Relaxed structures from a DFT study of these cases:
- a regular C-C bond with added 2 H near the interface of SiO2 on the polar faces of 4H-SiC (model 4)
- a regular C-C bond near the interface of SiO2 on the polar faces of 4H-SiC (model 4)

They can include metastable forms and reference structures, such as a clean host or a free molecule. Learned potentials proposed many of the starting structures, and made any amorphous part.

A periodic cell (C92H10O62Si118, charge +2), relaxed in HSE06:
282
Lattice="11.0972 0 0 -0.4268 11.089 0 -0.2095 -0.4619 25.8273" pbc="T T T"
C 10.214 9.212 0.567
C 1.643 0.393 0.73
C 9.736 1.124 0.733
C 6.708 1.918 0.699
C 0.758 3.33 0.728
C 8.882 4.125 0.657
C 7.173 9.961 0.68
C 3.767 2.574 0.848
C 5.92 4.714 0.818
C 2.942 5.535 0.797
C -0.043 6.283 0.78
C 8.045 7.031 0.807
C 5.067 7.737 0.844
C 2.183 8.565 0.774
C 4.178 10.666 0.762
Si 6.316 0.151 1.263
Si 8.448 2.374 1.305
Si 1.68 6.793 1.319
Si 9.768 7.521 1.323
Si 0.803 9.746 1.323
Si 8.917 10.457 1.26
Si 3.346 0.842 1.391
Si 0.348 1.608 1.357
Si 2.476 3.818 1.369
Si 10.591 4.571 1.352
Si 7.623 5.305 1.386
Si 4.643 6.005 1.373
Si 6.769 8.239 1.393
Si 5.443 3.057 1.529
Si 3.84 8.972 1.53
C 6.35 0.128 3.205
C 0.362 1.599 3.247
C 8.468 2.35 3.221
C 10.6 4.559 3.248
C 1.661 6.793 3.235
C 9.762 7.526 3.231
C 0.793 9.726 3.228
C 8.91 10.461 3.189
C 3.353 0.847 3.282
C 2.488 3.814 3.27
C 7.622 5.294 3.277
C 4.654 6.017 3.277
C 6.775 8.257 3.278
C 5.476 3.06 3.365
C 3.808 8.987 3.366
Si 9.748 1.103 3.839
Si -0.055 6.293 3.849
Si 7.202 9.986 3.848
Si 1.64 0.363 3.869
Si 6.779 1.832 3.887
Si 3.757 2.574 3.915
Si 0.78 3.326 3.872
Si 8.901 4.062 3.875
Si 5.923 4.798 3.916
Si 2.93 5.543 3.868
Si 8.059 7.025 3.876
Si 5.085 7.742 3.917
Si 2.074 8.501 3.888
Si 10.182 9.241 3.851
Si 4.23 10.728 3.898
C 9.75 1.102 5.747
C -0.062 6.286 5.748
C 1.644 0.368 5.764
C 6.777 1.835 5.785
C 3.772 2.579 5.796
C 0.782 3.322 5.763
C 8.901 4.056 5.769
C 5.922 4.798 5.797
C 2.927 5.545 5.762
C 8.052 7.019 5.771
C 5.074 7.753 5.796
C 2.069 8.505 5.774
C 10.181 9.245 5.751
C 7.2 9.983 5.754
C 4.224 10.725 5.787
Si 8.055 0.607 6.397
Si 5.067 1.354 6.412
Si 2.062 2.097 6.392
Si 10.175 2.823 6.388
Si 7.201 3.562 6.404
Si 4.205 4.309 6.389
Si 1.214 5.05 6.369
Si 9.331 5.783 6.379
Si 6.346 6.521 6.407
Si 3.355 7.269 6.386
Si 0.36 8.01 6.38
Si 8.477 8.748 6.379
Si 5.501 9.485 6.399
Si 2.506 10.232 6.386
Si 10.606 10.968 6.379
C -0.057 -0.114 8.285
C 8.055 0.604 8.304
C 5.065 1.352 8.322
C 2.064 2.11 8.29
C 10.172 2.821 8.299
C 7.199 3.56 8.312
C 4.205 4.306 8.281
C 1.213 5.051 8.262
C 9.323 5.78 8.28
C 6.332 6.516 8.304
C 3.353 7.271 8.281
C 0.361 8.012 8.282
C 8.476 8.743 8.284
C 5.502 9.482 8.308
C 2.51 10.236 8.286
Si 1.657 0.386 8.885
Si 9.754 1.096 8.926
Si 6.781 1.834 8.922
Si 3.772 2.591 8.895
Si 0.774 3.341 8.897
Si 8.907 4.061 8.918
Si 5.907 4.785 8.901
Si 2.921 5.54 8.865
Si -0.066 6.275 8.873
Si 8.04 7.011 8.883
Si 5.056 7.757 8.909
Si 2.076 8.508 8.879
Si 10.181 9.254 8.887
Si 7.211 9.972 8.921
Si 4.218 10.705 8.918
C 2.917 5.535 10.74
C 1.675 0.405 10.777
C 9.755 1.091 10.846
C 6.788 1.823 10.835
C 3.766 2.596 10.804
C 0.759 3.355 10.798
C 8.901 4.066 10.838
C 5.894 4.767 10.815
C -0.067 6.28 10.757
C 8.029 7.005 10.766
C 5.053 7.75 10.822
C 2.075 8.513 10.766
C 10.191 9.262 10.778
C 7.22 9.966 10.834
C 4.228 10.691 10.838
Si 1.644 6.778 11.334
Si 9.751 7.522 11.32
Si 3.398 0.87 11.393
Si 0.373 1.623 11.4
Si 5.475 3.021 11.401
Si 2.463 3.836 11.395
Si 7.595 5.284 11.406
Si 4.603 6.013 11.382
Si 6.775 8.244 11.417
Si 0.812 9.772 11.361
Si 6.372 0.093 11.455
Si 8.496 2.341 11.466
Si 10.594 4.601 11.478
Si 3.756 8.963 11.457
Si 8.92 10.445 11.502
C 9.724 7.538 13.142
C 1.644 6.798 13.179
C 0.856 9.861 13.216
C 3.52 0.974 13.335
C 0.387 1.648 13.266
C 2.326 3.95 13.275
C 7.515 5.26 13.313
C 4.568 5.981 13.281
C 6.776 8.228 13.32
C 6.392 0.071 13.373
C 8.515 2.353 13.399
C 5.371 2.894 13.364
C 3.734 8.926 13.445
C 10.548 4.668 13.498
C 8.933 10.414 13.543
H 3.034 3.278 13.764
Si 5.792 4.73 13.848
Si 8.09 7.012 13.819
Si 1.696 0.46 13.893
C 4.245 2.11 13.9
Si 2.835 5.6 13.88
Si -0.035 6.524 13.931
Si 5.097 7.671 13.896
Si 1.87 8.475 13.939
Si 10.347 9.13 13.932
Si 9.828 1.091 13.992
Si 6.874 1.754 14.004
Si 0.711 3.371 13.965
Si 8.824 4.126 14.023
Si 4.276 10.625 13.977
Si 7.173 9.902 14.072
H 4.056 2.259 14.969
C 0.36 8.047 15.153
O 8.417 6.966 15.434
O 1.578 0.561 15.528
O 2.83 5.522 15.515
O 5.388 7.435 15.511
O 10.09 1.186 15.62
O 6.988 1.893 15.625
O 0.808 3.091 15.6
O 5.564 4.816 15.596
O 4.263 10.607 15.608
O 8.533 4.342 15.652
O 6.772 9.855 15.702
Si 0.476 1.593 16.18
H 5.65 3.997 16.19
H 0.333 8.111 16.235
Si 8.455 5.744 16.494
Si 5.575 6.282 16.594
Si 5.461 10.198 16.637
Si 2.859 5.52 17.129
Si 6.768 1.836 17.228
O 7.013 5.995 17.284
O 5.584 2.98 17.398
O 9.762 5.73 17.408
O 1.404 6.071 17.54
O 4.265 6.313 17.511
O 6.173 0.398 17.558
O 0.562 1.503 17.757
O 3.252 4.108 17.826
O 4.922 9.164 17.769
O 8.009 2.009 18.23
Si -0.055 6.207 18.268
Si 4.513 3.427 18.597
O -0.373 7.764 18.566
O -0.548 10.391 19.117
Si 0.268 0.883 19.221
O 3.876 2.179 19.314
Si 4.596 9.566 19.338
O 3.942 -0.333 19.47
O 5.454 4.277 19.604
O 0.018 5.234 19.567
Si -0.008 8.95 19.616
O 1.594 8.961 19.729
O 10.128 1.756 19.812
Si 8.516 1.956 19.805
O 5.974 9.966 20.011
O 1.641 0.98 20.067
Si 3.257 0.955 20.15
O 2.235 6.431 20.219
O 4.034 8.297 20.166
O 7.953 3.379 20.37
Si 2.527 7.98 20.615
O 7.937 0.756 20.726
Si 6.477 3.899 20.839
Si 1.06 5.442 20.777
O 8.275 9.297 20.951
O 10.582 8.502 21.08
Si 7.067 10.336 21.107
O 1.778 4.14 21.414
O 5.826 2.622 21.562
O 3.686 1.136 21.702
O 8.58 6.769 21.727
O 6.561 5.171 21.816
Si 9.167 8.273 21.812
O 0.377 6.185 22.033
O 2.147 8.189 22.185
Si 4.6 2.198 22.503
O 6.539 10.066 22.611
Si 7.489 6.12 22.741
O 3.813 3.551 22.898
Si 2.442 4.363 22.902
Si 1.38 7.02 23.029
O 2.591 5.942 23.297
O 6.626 7.382 23.364
O 9.203 8.569 23.413
Si 6.234 8.941 23.748
O 5.215 1.581 23.87
O 8.212 5.176 23.88
O 4.631 9.038 23.969
O 0.949 1.417 24.131
O 7.662 2.556 24.068
O 10.132 3.3 24.108
O 1.518 3.879 24.102
O -0.003 10.048 24.091
O 2.97 -0.331 24.165
O 0.336 7.464 24.179
Si 10.384 8.677 24.529
Si 8.652 3.747 24.589
Si 1.468 0.005 24.701
Si 0.469 2.845 24.708
Si 6.276 2.29 24.875
Si 3.46 9.632 24.899
O 7.028 9.444 25.067
O 5.745 3.841 25.245
O 2.447 8.341 25.231
H 9.537 0.675 25.461
H 2.764 5.08 25.534
H -0.255 5.808 25.513
H 7.796 6.562 25.543
H 3.626 2.122 25.583
H 4.795 7.285 25.579

A periodic cell (C92H10O62Si118, charge +1, net moment 1 μB), relaxed in HSE06:
282
Lattice="11.0972 0 0 -0.4268 11.089 0 -0.2095 -0.4619 25.8273" pbc="T T T"
C 10.213 9.213 0.566
C 1.642 0.394 0.73
C 9.734 1.125 0.733
C 6.705 1.919 0.699
C 0.757 3.331 0.728
C 8.88 4.126 0.657
C 7.172 9.961 0.682
C 3.765 2.575 0.848
C 5.918 4.715 0.818
C 2.941 5.535 0.796
C -0.045 6.283 0.779
C 8.043 7.032 0.806
C 5.066 7.737 0.844
C 2.182 8.566 0.775
C 4.177 10.667 0.762
Si 6.314 0.151 1.267
Si 8.446 2.375 1.307
Si 1.678 6.793 1.322
Si 9.766 7.522 1.325
Si 0.802 9.747 1.326
Si 8.915 10.458 1.264
Si 3.345 0.842 1.394
Si 0.346 1.609 1.359
Si 2.474 3.819 1.372
Si 10.589 4.572 1.355
Si 7.621 5.306 1.389
Si 4.642 6.005 1.377
Si 6.767 8.24 1.396
Si 5.441 3.058 1.532
Si 3.838 8.972 1.533
C 6.348 0.129 3.205
C 0.36 1.6 3.247
C 8.466 2.351 3.221
C 10.598 4.56 3.248
C 1.66 6.794 3.234
C 9.761 7.527 3.23
C 0.792 9.728 3.228
C 8.908 10.462 3.189
C 3.352 0.848 3.281
C 2.486 3.814 3.27
C 7.62 5.295 3.276
C 4.653 6.018 3.277
C 6.773 8.258 3.278
C 5.474 3.061 3.365
C 3.807 8.988 3.366
Si 9.746 1.105 3.844
Si 1.638 0.365 3.874
Si 6.777 1.834 3.893
Si 3.755 2.575 3.92
Si 0.778 3.326 3.877
Si 8.899 4.063 3.879
Si 5.921 4.799 3.921
Si 2.929 5.544 3.873
Si -0.057 6.294 3.853
Si 8.058 7.026 3.88
Si 5.083 7.743 3.922
Si 2.072 8.502 3.892
Si 10.18 9.242 3.855
Si 7.2 9.987 3.853
Si 4.228 10.729 3.903
C 9.747 1.103 5.746
C -0.064 6.287 5.747
C 10.179 9.246 5.75
C 1.642 0.369 5.764
C 6.775 1.837 5.785
C 3.771 2.58 5.796
C 0.78 3.323 5.763
C 8.899 4.057 5.767
C 5.92 4.799 5.796
C 2.926 5.545 5.761
C 8.05 7.021 5.769
C 5.072 7.755 5.795
C 2.067 8.507 5.773
C 7.198 9.985 5.754
C 4.222 10.728 5.787
Si 8.053 0.609 6.404
Si 5.065 1.356 6.422
Si 2.061 2.098 6.4
Si 10.173 2.825 6.393
Si 7.199 3.563 6.411
Si 4.204 4.309 6.397
Si 1.213 5.051 6.374
Si 9.329 5.784 6.384
Si 6.344 6.522 6.412
Si 3.353 7.271 6.391
Si 0.359 8.012 6.385
Si 8.474 8.75 6.384
Si 5.498 9.488 6.406
Si 2.505 10.234 6.393
Si 10.604 10.97 6.384
C -0.059 -0.112 8.282
C 8.052 0.607 8.304
C 5.063 1.353 8.325
C 2.064 2.111 8.291
C 10.17 2.823 8.297
C 7.198 3.561 8.312
C 4.204 4.306 8.283
C 1.211 5.052 8.259
C 9.321 5.781 8.277
C 6.33 6.518 8.301
C 3.352 7.273 8.278
C 0.359 8.014 8.28
C 8.473 8.746 8.281
C 5.498 9.485 8.308
C 2.508 10.238 8.285
Si 1.656 0.388 8.895
Si 9.752 1.097 8.932
Si 6.777 1.837 8.937
Si 3.772 2.591 8.918
Si 0.773 3.341 8.903
Si 8.905 4.061 8.925
Si 5.905 4.786 8.911
Si 2.921 5.541 8.87
Si -0.067 6.277 8.877
Si 8.037 7.014 8.887
Si 5.055 7.76 8.914
Si 2.075 8.51 8.884
Si 10.179 9.256 8.891
Si 7.208 9.975 8.929
Si 4.214 10.709 8.934
C 2.916 5.538 10.735
C 1.671 0.406 10.774
C 9.752 1.092 10.843
C 6.783 1.829 10.838
C 3.765 2.597 10.818
C 0.756 3.355 10.792
C 8.9 4.067 10.836
C 5.894 4.77 10.811
C -0.069 6.281 10.754
C 8.028 7.008 10.762
C 5.052 7.753 10.817
C 2.074 8.514 10.763
C 10.188 9.264 10.774
C 7.216 9.97 10.833
C 4.221 10.697 10.841
Si 1.644 6.779 11.335
Si 9.75 7.524 11.32
Si 3.387 0.873 11.438
Si 0.371 1.623 11.405
Si 5.472 3.029 11.441
Si 2.458 3.839 11.403
Si 7.594 5.286 11.407
Si 4.603 6.015 11.383
Si 6.773 8.248 11.42
Si 0.811 9.775 11.362
Si 6.364 0.099 11.469
Si 8.494 2.341 11.476
Si 10.594 4.601 11.482
Si 3.756 8.966 11.467
Si 8.917 10.447 11.507
C 9.725 7.54 13.139
C 1.645 6.798 13.175
C 0.853 9.86 13.21
C 0.383 1.648 13.266
C 2.327 3.949 13.264
C 7.519 5.266 13.307
C 4.57 5.985 13.275
C 6.775 8.23 13.317
C 6.387 0.077 13.376
C 3.512 0.921 13.359
C 8.527 2.348 13.4
C 5.428 2.903 13.384
C 3.741 8.912 13.441
C 10.55 4.668 13.494
C 8.932 10.415 13.538
H 3.066 3.246 13.688
Si 5.787 4.717 13.818
Si 8.089 7.014 13.813
Si 1.717 0.471 13.877
Si 2.837 5.588 13.865
Si -0.033 6.524 13.923
Si 5.09 7.67 13.888
Si 1.878 8.477 13.927
Si 10.35 9.134 13.925
Si 9.828 1.099 13.985
Si 6.85 1.79 13.986
C 4.264 2.099 13.974
Si 0.724 3.37 13.954
Si 8.825 4.12 14.012
Si 4.241 10.643 13.96
Si 7.163 9.914 14.065
H 4.107 2.22 15.043
C 0.363 8.047 15.147
O 8.418 6.971 15.43
O 1.567 0.551 15.52
O 2.827 5.527 15.507
O 5.389 7.438 15.508
O 10.085 1.183 15.619
O 7.013 1.892 15.622
O 0.803 3.093 15.595
O 8.542 4.345 15.646
O 5.567 4.823 15.582
O 4.253 10.558 15.601
O 6.782 9.851 15.703
Si 0.476 1.589 16.161
H 5.653 4.001 16.155
H 0.339 8.114 16.227
Si 8.456 5.744 16.48
Si 5.579 6.276 16.577
Si 5.457 10.188 16.617
Si 2.866 5.516 17.114
Si 6.765 1.823 17.208
O 7.016 5.992 17.278
O 5.591 2.973 17.407
O 9.76 5.735 17.407
O 6.16 0.39 17.546
O 1.414 6.071 17.544
O 4.272 6.303 17.505
O 0.561 1.503 17.747
O 3.25 4.107 17.825
O 4.933 9.159 17.773
O 8 1.988 18.232
Si -0.051 6.207 18.254
Si 4.517 3.426 18.585
O -0.368 7.765 18.567
O -0.549 10.393 19.116
Si 0.267 0.887 19.205
O 3.875 2.189 19.324
Si 4.599 9.574 19.327
O 3.938 -0.329 19.466
O 5.449 4.279 19.606
O 0.02 5.242 19.564
Si -0.007 8.953 19.61
O 1.594 8.967 19.734
O 10.127 1.755 19.807
Si 8.513 1.95 19.796
O 5.966 9.982 20.021
O 1.638 0.982 20.061
Si 3.253 0.959 20.142
O 2.242 6.437 20.226
O 4.037 8.309 20.17
O 7.95 3.374 20.368
Si 2.532 7.988 20.614
O 7.947 0.758 20.74
Si 6.474 3.898 20.831
Si 1.062 5.449 20.77
O 8.265 9.291 20.952
O 10.579 8.508 21.078
Si 7.066 10.34 21.109
O 1.775 4.145 21.413
O 5.824 2.627 21.568
O 3.68 1.136 21.7
O 8.585 6.768 21.731
O 6.564 5.169 21.813
Si 9.167 8.274 21.809
O 0.378 6.19 22.029
O 2.15 8.194 22.187
Si 4.594 2.198 22.5
O 6.542 10.067 22.616
Si 7.49 6.117 22.739
O 3.803 3.548 22.903
Si 2.436 4.366 22.899
Si 1.381 7.024 23.026
O 2.59 5.944 23.297
O 6.626 7.38 23.363
O 9.203 8.572 23.411
Si 6.235 8.94 23.748
O 5.209 1.582 23.87
O 8.212 5.173 23.88
O 4.631 9.037 23.97
O 0.957 1.421 24.132
O 7.657 2.555 24.069
O 10.127 3.291 24.109
O 1.505 3.888 24.098
O -0.006 10.053 24.092
O 2.969 -0.333 24.165
O 0.336 7.469 24.175
Si 10.383 8.681 24.529
Si 8.649 3.744 24.591
Si 1.469 0.007 24.703
Si 0.467 2.846 24.71
Si 6.27 2.289 24.875
Si 3.46 9.631 24.901
O 7.028 9.44 25.069
O 5.742 3.842 25.245
O 2.446 8.341 25.231
H 9.535 0.676 25.461
H 2.763 5.081 25.534
H -0.255 5.809 25.512
H 7.793 6.564 25.543
H 3.624 2.123 25.583
H 4.794 7.285 25.58

A periodic cell (C92H10O62Si118, charge -1, net moment 1 μB), relaxed in HSE06:
282
Lattice="11.0972 0 0 -0.4268 11.089 0 -0.2095 -0.4619 25.8273" pbc="T T T"
C 10.213 9.21 0.564
C 1.643 0.39 0.729
C 9.735 1.121 0.732
C 6.706 1.914 0.697
C 0.759 3.327 0.724
C 8.881 4.12 0.658
C 7.174 9.955 0.689
C 3.767 2.571 0.844
C 5.919 4.71 0.816
C 2.943 5.531 0.792
C -0.043 6.279 0.776
C 8.044 7.028 0.804
C 5.068 7.734 0.843
C 2.184 8.561 0.774
C 4.178 10.662 0.76
Si 6.315 0.147 1.271
Si 8.446 2.37 1.31
Si 1.68 6.789 1.324
Si 9.768 7.518 1.325
Si 0.803 9.743 1.327
Si 8.917 10.454 1.27
Si 3.347 0.839 1.396
Si 0.348 1.606 1.361
Si 2.477 3.814 1.373
Si 10.591 4.568 1.356
Si 7.623 5.302 1.389
Si 4.643 6.002 1.378
Si 6.769 8.236 1.402
Si 5.443 3.054 1.533
Si 3.84 8.969 1.535
C 6.349 0.127 3.203
C 0.363 1.598 3.244
C 8.468 2.348 3.219
C 10.601 4.556 3.244
C 1.663 6.791 3.231
C 9.764 7.525 3.226
C 0.794 9.725 3.224
C 8.911 10.46 3.189
C 3.354 0.845 3.278
C 2.489 3.811 3.266
C 7.623 5.292 3.272
C 4.655 6.016 3.274
C 6.775 8.255 3.277
C 5.476 3.058 3.361
C 3.809 8.987 3.362
Si 1.641 0.362 3.88
Si 9.748 1.103 3.85
Si 6.778 1.831 3.899
Si 3.758 2.572 3.925
Si 0.782 3.323 3.882
Si 8.902 4.06 3.883
Si 5.924 4.797 3.924
Si 2.932 5.541 3.877
Si -0.054 6.291 3.857
Si 8.062 7.024 3.883
Si 5.085 7.742 3.926
Si 2.075 8.5 3.896
Si 10.183 9.24 3.861
Si 7.202 9.985 3.859
Si 4.23 10.728 3.909
C 9.751 1.102 5.742
C -0.06 6.284 5.741
C 10.182 9.246 5.746
C 7.199 9.986 5.749
C 1.646 0.368 5.761
C 6.777 1.835 5.781
C 3.774 2.577 5.792
C 0.785 3.319 5.76
C 8.903 4.055 5.762
C 5.924 4.798 5.79
C 2.93 5.542 5.756
C 8.056 7.02 5.761
C 5.075 7.757 5.789
C 2.07 8.506 5.769
C 4.223 10.728 5.784
Si 8.056 0.609 6.412
Si 5.067 1.354 6.434
Si 2.068 2.096 6.412
Si 10.177 2.823 6.401
Si 7.203 3.562 6.419
Si 4.208 4.305 6.405
Si 1.217 5.048 6.379
Si 9.332 5.782 6.388
Si 6.348 6.524 6.412
Si 3.358 7.269 6.394
Si 0.361 8.01 6.388
Si 8.475 8.751 6.387
Si 5.498 9.491 6.417
Si 2.509 10.233 6.403
Si 10.609 10.97 6.393
C -0.052 -0.11 8.281
C 8.056 0.609 8.298
C 5.066 1.352 8.324
C 2.074 2.108 8.293
C 10.175 2.822 8.293
C 7.202 3.561 8.305
C 4.212 4.301 8.277
C 1.217 5.048 8.254
C 9.324 5.78 8.27
C 6.336 6.526 8.281
C 3.358 7.271 8.267
C 0.36 8.011 8.272
C 8.472 8.751 8.271
C 5.496 9.494 8.311
C 2.511 10.237 8.286
Si 1.664 0.388 8.916
Si 9.753 1.098 8.944
Si 3.784 2.587 8.949
Si 0.78 3.335 8.914
Si 8.907 4.059 8.937
Si 5.914 4.796 8.915
Si 2.931 5.537 8.872
Si -0.063 6.271 8.88
Si 8.039 7.018 8.887
Si 5.061 7.763 8.917
Si 2.079 8.505 8.886
Si 10.178 9.256 8.889
Si 7.207 9.982 8.942
Si 6.779 1.837 8.954
Si 4.21 10.718 8.965
C 2.929 5.537 10.719
C -0.062 6.272 10.744
C 8.035 7.018 10.745
C 2.077 8.504 10.749
C 1.681 0.401 10.787
C 9.752 1.093 10.84
C 6.783 1.826 10.827
C 3.789 2.599 10.835
C 0.767 3.345 10.791
C 8.907 4.066 10.831
C 5.908 4.796 10.772
C 5.058 7.762 10.799
C 10.183 9.262 10.755
C 7.211 9.98 10.836
C 4.207 10.708 10.87
Si 1.656 6.765 11.329
Si 9.755 7.519 11.31
Si 0.806 9.759 11.345
Si 0.372 1.609 11.415
Si 2.482 3.832 11.397
Si 7.601 5.295 11.419
Si 4.625 6.018 11.382
Si 6.776 8.252 11.422
Si 6.353 0.117 11.497
Si 3.385 0.897 11.525
Si 8.48 2.343 11.494
Si 5.518 3.074 11.505
Si 10.605 4.587 11.487
Si 3.759 8.96 11.47
Si 8.916 10.448 11.511
C 9.75 7.522 13.118
C 2.386 3.907 13.242
C 4.605 5.994 13.247
C 1.665 6.755 13.16
C 0.806 9.769 13.175
C 0.381 1.602 13.27
C 5.674 3.092 13.291
C 7.598 5.336 13.291
C 6.785 8.242 13.309
C 6.355 0.1 13.4
C 8.541 2.341 13.401
C 3.74 8.869 13.41
C 3.38 0.758 13.491
C 10.597 4.63 13.483
C 8.934 10.408 13.528
H 3.211 3.261 13.58
Si 2.892 5.552 13.84
Si 8.12 7.031 13.805
Si 1.62 0.331 13.887
Si 0.782 3.321 13.943
Si 5.867 4.759 13.868
Si -0.013 6.489 13.903
Si 5.101 7.657 13.899
Si 1.882 8.431 13.902
Si 10.338 9.09 13.918
Si 9.804 1.103 13.982
Si 6.803 1.878 13.979
Si 8.844 4.13 13.996
Si 4.219 10.571 13.975
Si 7.157 9.93 14.057
C 3.798 1.768 14.52
H 4.654 1.549 15.14
H 3.058 2.278 15.121
C 0.371 8.012 15.133
O 8.465 7.004 15.42
O 1.395 0.372 15.529
O 5.689 4.915 15.505
O 2.813 5.499 15.48
O 5.377 7.506 15.526
O 10.016 1.209 15.626
O 7.014 1.894 15.628
O 0.846 3.009 15.586
O 8.616 4.369 15.631
O 4.274 10.357 15.608
O 6.848 9.826 15.703
Si 0.425 1.529 16.152
H 0.363 8.066 16.214
Si 8.471 5.765 16.464
Si 5.63 6.208 16.478
Si 5.506 10.093 16.61
Si 2.923 5.501 17.079
Si 6.747 1.79 17.201
O 7.064 6.048 17.278
O 9.797 5.759 17.388
O 6.197 0.317 17.508
O 1.472 6.086 17.543
O 4.327 6.262 17.454
O 5.572 2.834 17.563
O 0.546 1.475 17.745
O 3.234 4.096 17.832
O 4.981 9.12 17.827
O 8.007 1.92 18.235
Si -0.005 6.217 18.211
Si 4.498 3.421 18.599
O -0.317 7.776 18.557
O 10.514 10.39 19.134
Si 0.249 0.885 19.207
Si 4.602 9.62 19.328
O 3.933 -0.277 19.422
O 3.773 2.285 19.448
O 0.052 5.267 19.545
O 5.404 4.307 19.641
Si -0.009 8.959 19.607
O 10.128 1.773 19.817
Si 8.507 1.944 19.783
O 1.588 9.015 19.782
O 1.607 0.953 20.09
O 5.93 10.073 20.073
Si 3.225 0.972 20.154
O 4.036 8.386 20.227
O 2.263 6.479 20.253
O 7.923 3.364 20.355
Si 2.536 8.032 20.641
O 7.997 0.764 20.791
Si 6.448 3.892 20.817
Si 1.082 5.474 20.752
O 8.223 9.259 20.954
O 10.559 8.499 21.069
Si 7.069 10.36 21.13
O 1.784 4.165 21.402
O 5.813 2.617 21.577
O 3.671 1.089 21.724
O 8.586 6.749 21.741
O 6.561 5.144 21.835
Si 9.152 8.261 21.8
O 0.387 6.193 22.026
O 2.146 8.212 22.22
Si 4.58 2.175 22.494
O 6.565 10.075 22.648
Si 7.486 6.1 22.741
O 3.781 3.519 22.916
Si 2.431 4.366 22.89
Si 1.382 7.022 23.028
O 2.592 5.942 23.304
O 6.63 7.371 23.369
O 9.202 8.57 23.405
Si 6.245 8.934 23.754
O 5.202 1.573 23.873
O 8.215 5.166 23.891
O 4.64 9.03 23.976
O 0.97 1.419 24.132
O 7.654 2.547 24.072
O 10.119 3.267 24.111
O 1.482 3.898 24.084
O -0.008 10.052 24.093
O 2.97 -0.343 24.168
O 0.332 7.462 24.18
Si 10.38 8.676 24.524
Si 8.646 3.733 24.593
Si 1.472 0.001 24.704
Si 0.467 2.842 24.707
Si 6.264 2.283 24.872
Si 3.464 9.623 24.901
O 7.036 9.424 25.079
O 5.741 3.837 25.242
O 2.448 8.334 25.23
H 9.535 0.671 25.461
H 2.764 5.077 25.53
H -0.253 5.805 25.51
H 7.794 6.562 25.542
H 3.624 2.118 25.579
H 4.799 7.282 25.579
